Computed values

A metal with a share of the trapped electrons at an O vacancy (charge 0) in In-Ga-O in the amorphous phase (In:Ga at. ratio 1:1) was studied in HSE06 on r2SCAN geometries (remark: such values missed their lab check, which had only other elements; a learned potential made the glass; some sites may ionize in a larger cell; some sites aren't minima in HSE06; some sites include a lasting rearrangement of the glass), where its average absolute ¹¹⁵In quadrupole coupling constant C_Q over 31 sites occupied by In equals 271 MHz, its minimum magnitude of the ¹¹⁵In quadrupolar coupling constant C_Q over 31 In sites equals 59 MHz, its upper end of the range of ¹¹⁵In C_Q magnitudes at 31 indium sites equals 432 MHz, its 1σ dispersion in the magnitude of C_Q (e²qQ/h) for ¹¹⁵In over 31 indium sites equals 87 MHz, its average magnitude of C_Q = e²qQ/h for ¹¹⁵In over the 4 sites with In–O coordination number 3 equals 298 MHz and its average magnitude of C_Q = e²qQ/h for ¹¹⁵In over the 20 sites with In–O coordination number 4 equals 285 MHz.

A metal with a share of the trapped electrons at interstitial H (charge -1; with two electrons trapped on metals) in amorphous In-Ga-Zn-O (In:Ga:Zn = 3:1:2) was studied in r2SCAN meta-GGA (remark: such values missed their lab check, which had only other elements; a learned potential made the glass; most sites may ionize in a larger cell; some sites aren't minima in HSE06; most sites include a lasting rearrangement of the glass; most sites are probably less stable than at charge +1), where its average magnitude of C_Q = e²qQ/h for ¹¹⁵In over the 8 sites with In–O coordination number 5 equals 192 MHz.

The nearest metal to an H on metal at an O vacancy holding two H (charge +2) in amorphous In-Ga-Zn oxide (In:Ga:Zn = 5:1:3) was studied in HSE06 on r2SCAN geometries (remark: such values missed their lab check, which had only other elements; a learned potential made the glass; some sites include a lasting rearrangement of the glass), where its average absolute ¹¹⁵In quadrupole coupling constant C_Q over 5 sites occupied by In equals 247 MHz, its minimum magnitude of the ¹¹⁵In quadrupolar coupling constant C_Q over 5 In sites equals 174 MHz, its upper end of the range of ¹¹⁵In C_Q magnitudes at 5 indium sites equals 304 MHz and its 1σ dispersion in the magnitude of C_Q (e²qQ/h) for ¹¹⁵In over 5 indium sites equals 58 MHz.

The metal atom (of those within 4 Å) whose 1s level changes most at an O vacancy (charge +2) in amorphous In-Ga-Zn-O (In:Ga:Zn = 2:1:2) was studied in r2SCAN meta-GGA (remark: such values missed their lab check, which had only other elements; a learned potential made the glass; some sites include a lasting rearrangement of the glass), where its average absolute ¹¹⁵In quadrupole coupling constant C_Q over 15 sites occupied by In equals 318 MHz, its minimum magnitude of the ¹¹⁵In quadrupolar coupling constant C_Q over 15 In sites equals 135 MHz, its upper end of the range of ¹¹⁵In C_Q magnitudes at 15 indium sites equals 635 MHz, its 1σ dispersion in the magnitude of C_Q (e²qQ/h) for ¹¹⁵In over 15 indium sites equals 118 MHz, its average magnitude of C_Q = e²qQ/h for ¹¹⁵In over the 6 sites with In–O coordination number 4 equals 385 MHz and its average magnitude of C_Q = e²qQ/h for ¹¹⁵In over the 6 sites with In–O coordination number 5 equals 294 MHz.

The metal atom (of those within 4 Å) whose 1s level changes most at interstitial H (charge +1) in amorphous In-Ga-Zn oxide (In:Ga:Zn = 5:1:6) was studied in LAK on r2SCAN geometries (remark: such values missed their lab check, which had only other elements; a learned potential made the glass; some sites include a lasting rearrangement of the glass), where its average absolute ¹¹⁵In quadrupole coupling constant C_Q over 13 sites occupied by In equals 222 MHz, its minimum magnitude of the ¹¹⁵In quadrupolar coupling constant C_Q over 13 In sites equals 124 MHz, its upper end of the range of ¹¹⁵In C_Q magnitudes at 13 indium sites equals 338 MHz and its 1σ dispersion in the magnitude of C_Q (e²qQ/h) for ¹¹⁵In over 13 indium sites equals 62 MHz.